r2SCAN run on ordered RbAuSe0.25S0.75 (No. 44) finished: cell volume per atom = 31 Å3/atom
AM05 run on Mg2Cd2HgTe5 (R3m), -2.4% biaxial strain in the (0001) plane finished: cell volume per atom = 34 Å3/atom
PBEsol run on W6Ge2P (P-62m) finished: cell volume per atom = 15 Å3/atom
SCAN+rVV10 run on inverse Heusler Fe2CoSi finished: cell volume per atom = 11 Å3/atom
TPSS run on Cs2BaH4 (I4/mmm) finished: cell volume per atom = 30 Å3/atom
LDA run on Li4CdN2 (No. 166) finished: cell volume per atom = 10 Å3/atom
MACE-MPA-0 (machine-learned potential) run on ordered ZnGe0.5Si0.5As2 (No. 121) finished: cell volume per atom = 23 Å3/atom
r2SCAN run on Hf2VMo2 (No. 166), uniaxial strain ∥ [11-20]: +1.2% finished: cell volume per atom = 17 Å3/atom